DFT results

According to Stillinger-Weber (force field), CdHgS2 (#8) has a mixing energy relative to CdS and HgS in the P63mc structure of 0.035 meV per atom.